free-standing rutile (P42/mnm) TiO2(110) slab with 6 cation layers, 2×1 cell, bare, doped with 1 Al for Ti and 1 F for O per 38 Å² cell, dopants in the outermost cation layer | r²SCAN+rVV10 (remark: not checked against measurements; the k-mesh can miss a band edge) | ionisation energy (face near the dopants): 7.50 eV | ionisation energy (far face): 7.58 eV | electron affinity (face near the dopants): 5.20 eV | electron affinity (far face): 5.28 eV | computed band gap (counting any surface states): 2.29 eV